Calculated properties

Within hybrid DFT (HSE06), a vacant Si site near the boundary between HfSiO4 and a Si(001) substrate (3.1 Å beneath the top (001) surface of Si in contact with HfSiO4, interface 1) (remark: one site in one model; one charge is only metastable; includes a wider rearrangement of the stack; the defect moves or rebonds away from this site; this method missed its lab check) is found to have a (0/-1) charge transition level above the Si VBM of 1.36 eV.